Simulation summary

With DFT-r2SCAN, we obtain for Si solute at a Σ7 (111) twist boundary in fcc Cu (one solute per 1.16 nm² of GB, occupying the most loosely packed Cu site) (remark: this method missed its lab check) a segregation energy from a substitutional site in bulk Cu (negative if bound) of -0.07 eV.